Simulation summary

Formula; Space group; System; Theory; Volume per atom [Å³ per atom]
MgPtSn2; Cmce; -; r2SCAN; 22.1
Mo2O2BrCl5; P21; -; r2SCAN+U+rVV10; 23.0
VCu; Cmmm; -; r2SCAN; 12.3
La2Er2Mg2InAl; P-4m2; -; r2SCAN; 27.4
InMoO; P2/m; -; r2SCAN; 16.8
germanium nitride; Pbcn; -; r2SCAN; 13.2
Mo5Si2; Pm; -; r2SCAN; 14.6
orthorhombic perovskite ScVO3; -; -; r2SCAN+U; 10.3
LaHfSbO6; P21/m; -; r2SCAN+rVV10; 14.1
SrMn2PtTe6; C2/m; -; r2SCAN; 30.1
GeTeS; P-4; -; r2SCAN+rVV10; 28.5
AlZrMoS5; R-3m; -; r2SCAN+rVV10; 19.7
Hf3S5; I41/a; -; r2SCAN+rVV10; 20.5
Ag2HfSiO5; P21/c; -; r2SCAN+rVV10; 12.5
FrCsPtSb2; Cmcm; -; r2SCAN+rVV10; 39.0
cobalt bromide; Ibam; -; r2SCAN+U; 33.0
MnFeO3; Cc; -; r2SCANh; 10.0
Rb2Ba3Fe4WO13; P63mc; -; r2SCANh; 15.2
YScF6; P21/m; -; r2SCAN; 11.5
NaGaS2; I-42d; -; r2SCAN; 22.7
CaZrTa2O6; Pmmm; -; r2SCANh; 12.4
CmPS3; P21/c; -; r2SCAN+rVV10; 24.5
Ba2OsC2; Pnma; -; r2SCAN; 23.3
Mn4NiPt3; I4/mmm; -; r2SCAN; 14.1
Li2Fe3Pd3Al8; Pm-3m; -; PBEsol; 12.9
W5AuBi; P-4m2; -; r2SCAN; 18.6
ordered In0.25Ga0.75Sb; I-43m; -; r2SCAN+rVV10; 29.9
Ta2RhZn; P4/mmm; -; r2SCAN; 15.8
Zr3SnGe3; Immm; no spin; r2SCAN; 20.8
MgB2C6; P-31m; -; r2SCAN; 9.4
Hf3Te5; P-1; -; r2SCAN+rVV10; 28.7
Ba2Sr2BiSbTe; I212121; -; r2SCAN+rVV10; 38.5